At the scalar-relativistic ωB97M-V level, the lithium–technetium neutral-atom pair in isolation (lowest electronic state obtained, classical binary collision, repulsive part of the potential only, energy in the centre-of-mass frame) (remark: not checked against measurements) shows a momentum-transfer cross section (at 100 eV) of 1.92 Å², a momentum-transfer cross section (at 300 eV) of 1.01 Å², a momentum-transfer cross section (at 1000 eV) of 0.443 Å² and a momentum-transfer cross section (at 3000 eV) of 0.170 Å².

According to r2SCAN+rVV10//rev-vdW-DF2, SiCl2CH3* → SiClCH3* + Cl* on W(110) (remark: not checked against measurements) has a reaction energy (each species adsorbed separately) of -0.59 eV.

At the optB88-vdW//r2SCAN+rVV10 level, the reaction GaCl3 → GaCl2* + Cl* on bare TiN(100) slab (slab cell with a surface area of 1.16 nm²) (remark: not checked against measurements; other bonds change too) shows a reaction energy (from the separated reactants to the adsorbed products) of -3.54 eV.

At the r2SCAN on HSE06 geometries level, the In vacancy next to H in an interstitial position in IGZO (P2/m) (Ga and Zn ordered in rows, charge -1, spin 1/2, on the In site with 6 O at a mean 2.19 Å, about Cs symmetry, nucleus: In with 6 O at 2.12 to 2.27 Å, 3.99 Å from the atom with the most spin, mean of 2 alike) (remark: the isotropic part lacks core polarization) shows an isotropic ¹¹⁵In hyperfine coupling a of -8.85 MHz and an axial ¹¹⁵In hyperfine coupling b (A∥ = a + 2b) of 0.22 MHz.

According to HSE06 ΔSCF on r2SCAN+rVV10 geometries, an O atom (bonded to Mo; one of 2 alike) of intact adsorbed MoO2Cl2 on Si(100)-(2×1) with every dimer capped by one OH and one H, the OH groups aligned on one side of the row (areal coverage of 0.85 per square nanometer) (remark: not checked against measurements; at best metastable, as a reacted form is lower; less sure, as electrons probably drifted into a level that the hole pulls down) has a core-level O 1s binding-energy shift (relative to O bonded to Mo in gaseous MoO2Cl2) of -3.03 eV.

At the r2SCAN level, Sc-doped wurtzite AlN with Sc on 25% of cation sites, filling adjacent (0001) planes one after another (Al36Sc12N48 periodic cell, no epitaxial constraint, relaxed lattice) shows a static permittivity perpendicular to c (at fixed strain) of 9.42 and a static permittivity along c (at fixed strain) of 10.34.

According to TASK on r2SCAN geometries, 4H-SiC (P63mc) with Sb on 1.56% of the C sites (7.6×10²⁰ cm⁻³) (periodic array of neutral dopants, site beside 4 Si (hexagonal), at the undoped r2SCAN lattice, site symmetry 3m, no spin-orbit coupling) (remark: the same calculation in HSE06 missed its lab check; another form is close in energy, and other methods may prefer it) has an optical effective mass of the electrons of 0.408 m_e and a unscreened plasma energy of 1.60 eV.

At the transition-state theory with Eckart tunneling on r2SCAN-D4//ωB97X-D3(BJ) level, the gas-phase abstraction pathway from SnCl2 + SiH3 to SnCl + SiH3Cl (remark: overstated, as the saddle lies below the reactants) shows a log10 of the rate constant in cm³ molecule⁻¹ s⁻¹ (100 °C, high-pressure limit) of -9.4, a log10 of the rate constant in cm³ molecule⁻¹ s⁻¹ (200 °C, high-pressure limit) of -9.7, a log10 of the rate constant in cm³ molecule⁻¹ s⁻¹ (300 °C, high-pressure limit) of -10.2 and a log10 of the rate constant in cm³ molecule⁻¹ s⁻¹ (400 °C, high-pressure limit) of -10.7.

At the HSE06 level, the O vacancy next to the O vacancy in hafnon (hafnium orthosilicate) (charge +1, spin 1/2, about C2v symmetry, nucleus: O with 1 Si at 1.66 Å and 2 Hf at 2.13 to 2.28 Å, 1.66 Å from the atom with the most spin, mean of 2 alike) shows a principal ¹⁷O hyperfine value (smallest in size) of 1.95 MHz, a principal ¹⁷O hyperfine value (middle in size) of 2.54 MHz, a principal ¹⁷O hyperfine value (largest in size) of -13.6 MHz and a core-polarization part of the isotropic ¹⁷O hyperfine coupling of 4.11 MHz.

At the r2SCAN+rVV10//rev-vdW-DF2 level, Nb(CH3)3 adsorbed on Si-terminated NbSi2(10-12) (remark: the same calculation in rev-vdW-DF2 missed its lab check; the surface itself rearranges) shows a formation energy (against Nb(s), CH4(g) and H2(g)) of 1.14 eV.

According to r2SCAN+rVV10//rev-vdW-DF2, CH3NH2(a) → CH3(a) + NH2(a) at the Si-terminated WSi2(112) surface, tetragonal polymorph (remark: the same calculation in rev-vdW-DF2 missed its lab check) has an activation barrier from the adsorbed reactant of 1.74 eV and an energy of the transition state relative to the gas-phase reactant of 0.29 eV.

At the ωB97M-V//ωB97X-D3(BJ) level, the dissociation of TaOCl⁻ into TaO and Cl⁻ in the gas phase (remark: not checked against measurements) shows a dissociation energy at 0 K of 2.61 eV.

According to r2SCAN ΔSCF, H in an interstitial position in monoclinic gallia (charge +1, atom: O with 1 H at 1.07 Å, 3 Ga at 1.93 to 2.12 Å and 1 O at 2.46 Å, 1.1 Å from the defect) (remark: such values missed their lab check; r2SCAN's shift here is over 25% off that measured for like bonds) has a core-level O 1s binding-energy shift (relative to the same site in the perfect crystal) of 2.01 eV, a core-level O 1s binding-energy shift (relative to the mean over O's sites in the perfect crystal) of 2.13 eV, an initial-state part of the O 1s shift (relative to the same site in the perfect crystal) of 1.89 eV and a final-state (screening) part of the O 1s shift (relative to the same site in the perfect crystal) of 0.12 eV.

At the r2SCAN+rVV10//rev-vdW-DF2 level, CH3C(O)CCHC(CCH)CH(C)CH2_ads on ruthenium (10-15) (remark: the same calculation in rev-vdW-DF2 missed its lab check) shows a formation energy (against CH4(g), H2O(g) and H2(g)) of 9.72 eV.

According to ωB97M-V/C-PCM//B3LYP-D4, the aqueous cleavage of the Si-N bond of Si(NH2)3-NHSi(NH2)3 (a cluster model of silicon nitride) by acid hydrolysis with H3O⁺ (3 further explicit waters, etchant at 1 mol/L, a second alternative to the lowest path found, associative path) (remark: this method missed its lab check; ωB97M-V's Si-N barriers are far below those from measured etch rates) has a Gibbs energy barrier at 25 °C (largest rise from the reactants or any minimum reached first) of 70.7 kJ/mol.

At the HSE06 on r2SCAN+rVV10 geometries level, polar Pca2₁ Hf0.5Zr0.5O2 containing Y on 6.25% of cation sites together with compensating O-site vacancies on 1.56% of O sites (Hf15Zr15Y2O63 SQS (one configuration), (111) film strained biaxially by -3%, collective polarization reversal with role reversal of polar and spacer layers) shows a computed band gap (at the transition state) of 5.10 eV.

According to PBEsol, Li and Ta co-doped wurtzite AlN (16.7% and 16.7% of cation sites, respectively) (fully relaxed, single Al32Li8Ta8N48 SQS, single domain) (remark: the same calculation in r2SCAN+rVV10 missed its lab check; uncertain, as one strain is very soft) has a piezoelectric constant d31 of -29.4 pm/V and a piezoelectric constant d15 of -1.3 pm/V.

According to PBEsol, ThCr2Si2-type ScCo2Si2 has a lattice constant a of 3.7281 Å and a lattice constant c of 9.5288 Å.

According to RPBE ΔSCF on r2SCAN+rVV10 geometries, a surface Ru atom (bonded to H, 6 Al and 4 Ru, and to 2 C of the adsorbate; 0.2 Å above the adsorbate-free surface's top heavy atom) beside intact adsorbed acetylacetone (enol) on clean (110) surface of RuAl (areal coverage of 1.00 per square nanometer) (remark: its lab check passed, but had no case like this; its calibration, in a metal, may not carry over) has a core-level Ru 3d5/2 binding energy (from the Fermi level, calibrated to one measured line) of 278.94 eV.

At the rev-vdW-DF2 level, the reaction cyclo[C(CH2CH3)(SiI)CHCHCHCH]* → cyclo[C(CH2CH3)(Si)CHCHCHCH]* + I* on Ni/Si-terminated NiSi(111) (remark: this method missed its lab check; the saddle has no imaginary mode on a rigid slab; the surface itself rearranges; the barrier may be too low, as DFT didn't follow the whole path) shows an activation barrier from the adsorbed reactant of 0.33 eV.

At the transition-state theory on rev-vdW-DF2//r2SCAN+rVV10 level, the reaction [C4H9S]* + HfCl4 → Cl* + [C4H9S]HfCl3 at a full inhibitor layer of butanethiol (bound by BuSH + OH* → C4H9S* + H2O; 5.6 per nm²) on Cu2O(100) with 5.6 bridging OH per nm² (a model of copper's native oxide) (1.43 nm² cell, gas at 10 Pa) (remark: not checked against measurements; from a constrained structure, not a true saddle; the final products' energy is unknown; with estimated vibrations) shows a log10 of the net rate per site in s⁻¹, ignoring competing reactions (150 °C) of -44.9, a log10 of the net rate per site in s⁻¹, ignoring competing reactions (250 °C) of -36.4 and a log10 of the net rate per site in s⁻¹, ignoring competing reactions (350 °C) of -30.5.

According to r2SCAN+rVV10 on r2SCAN geometries, cleavage on the (0001) plane of WC (P-6m2) (WC-type structure, with a stepped cut in a cell of 5.82 × 5.82 Å at 60°) (remark: not checked against measurements) has a relaxed work of separation (both faces together, for the lowest structure found in r2SCAN) of 8.45 J/m².

According to HSE06 on r2SCAN geometries, an In atom (neighbours O at 2.03, 2.13, 2.16 and 2.54 Å; nearest metal Zn at 3.02 Å; 1.86 Å from the defect) with the most spin in its sphere at an O vacancy (charge +1; the missing O was bonded to 4 In; nearest metals In at 1.9 Å, In at 2.0 Å, In at 2.5 Å, Zn at 2.9 Å and In at 3.0 Å) in amorphous InZnO_x (In/Zn = 1/2) (remark: a learned potential made the glass; it may ionize in a larger cell; this form is never the stable one in HSE06) has a net s spin on the atom (in its PAW sphere) of 0.100 electrons, a net p spin on the atom (in its PAW sphere) of 0.058 electrons and a net d spin on the atom (in its PAW sphere) of 0.008 electrons.

At the r2SCAN level, C at the Σ13 (510)[001] symmetric tilt grain boundary in bcc Mo (substituting for Mo 1.4 Å from the boundary plane, one solute atom per 0.76 nm²) (remark: this method missed its lab check; the solute relaxes over 1 Å off that site) shows a segregation energy from an interstitial site in bulk Mo (negative if bound) of -0.74 eV.

At the HSE06-D3(BJ)//r2SCAN+rVV10 level, the reaction O-WF5* + BEt3 → O-WEtF4* + BEt2F (ligand swap with a co-reactant; following O-H* + WF6 → O-WF5* + HF; the grafted W is bonded to one O of the surface) on SiO2(101) surface (α-cristobalite) bearing 4.9 OH/nm² as single silanols (lateral cell area of 1.63 nm²) (remark: not checked against measurements) shows an activation barrier (from the adsorbed state) of 1.44 eV, a transition-state energy (relative to the separated reactants) of 0.85 eV, a reverse barrier (from the adsorbed products) of 1.22 eV and an overall barrier (largest rise from any state to a later one, desorption included) of 1.44 eV.

At the PBEsol level, Mg3In (P6_3/mmc) (relaxed using the r2SCAN functional) shows a mean Fermi velocity of 10.2 ×10⁵ m/s.

At the r2SCAN level, O interstitial defect in amorphous In2O3 (peroxide configuration when the defect charge is 0, one O coordinated to In at 2.13 and 2.32 Å, the other to In at 2.18, 2.20 and 2.47 Å) (remark: a learned potential made the glass; not checked against measurements, and a related check on crystals missed; a single hole may be bound too weakly; one site in one model; the holes would rather be in the valence band) shows an effective correlation energy U of 0.51 eV.

At the ωB97X-D3(BJ) level, the activated complex in the gas-phase protolytic reaction between SiCl4 and H2O2 that yields SiCl3OOH and HCl (reaction path with 2S+1 = 1) shows a Si-Cl distance (breaking bond) of 2.54 Å, a Si-Cl Mayer bond order (breaking bond) of 0.56, a H-O distance (breaking bond) of 1.14 Å, a H-O Mayer bond order (breaking bond) of 0.52, a Si-O distance (forming bond) of 1.79 Å and a Si-O Mayer bond order (forming bond) of 0.89.

At the harmonic transition-state theory on optB88-vdW//rev-vdW-DF2 level, CCHCCHC* → CCHC* + CHC* on the Si-terminated TiSi(210) surface (b < c < a) (remark: the same calculation in rev-vdW-DF2 missed its lab check on barriers; the barrier may be too low, as DFT didn't follow the whole path) shows a log10 of the forward rate constant in s⁻¹ (200 °C) of 0.1, a log10 of the forward rate constant in s⁻¹ (300 °C) of 2.4, a log10 of the forward rate constant in s⁻¹ (400 °C) of 4.0 and a log10 of the backward rate constant in s⁻¹ (300 °C, per site at unit coverages) of 5.2.

At the transition-state theory on r2SCAN+rVV10 level, the reaction O-H* + HfCl4 → O-HfCl3* + HCl at a full inhibitor layer of trimethoxy(propyl)silane (bound by Si(nPr)(OMe)3 + H* → SiC5H13O2* + CH4O; 2.3 per nm²), less one molecule per cell, on hydroxylated monoclinic ZrO2(-111), with 4.5 bridging OH per nm² (1.33 nm² cell, gas at 10 Pa) (remark: not checked against measurements; no saddle was found; the products lie above the transition state; with estimated vibrations) shows a log10 of the net rate per site in s⁻¹, ignoring competing reactions (150 °C) of 2.0, a log10 of the net rate per site in s⁻¹, ignoring competing reactions (250 °C) of 4.0 and a log10 of the net rate per site in s⁻¹, ignoring competing reactions (350 °C) of 4.1.

At the rev-vdW-DF2 level, parallel two-layer InSe with the top layer sliding from BccB to CaaC over an AbbA bottom layer (at 0.5 GPa vertical pressure, sites listed from the bottom up, capitals for anions) (remark: not checked against measurements) shows a lattice constant (fixed at the lone layer's) of 4.035 Å, a change in the electrostatic potential step (vacuum above minus below) of 21.8 mV, a switchable 2D polarization (half the magnitude of the change in the vertical dipole per area) of 0.097 pC/m, a 2D elastic constant C11 of one layer of 51.9 N/m and a 2D elastic constant C12 of one layer of 13.9 N/m.

At the LAK on r2SCAN geometries level, a hydroxyl's O at an O vacancy holding two H (charge +2) in amorphous In-Ga-Zn-O (In:Ga:Zn = 2:1:2) (remark: such values missed their lab check; a learned potential made the glass; some sites aren't minima in HSE06) shows a size of the quadrupole coupling C_Q of ¹⁷O (mean over 4 sites) of 4.53 MHz, a size of the quadrupole coupling C_Q of ¹⁷O (lowest of 4 sites) of 3.58 MHz, a size of the quadrupole coupling C_Q of ¹⁷O (highest of 4 sites) of 5.28 MHz and a scatter (1σ) of the size of the quadrupole coupling C_Q of ¹⁷O (over 4 sites) of 0.74 MHz.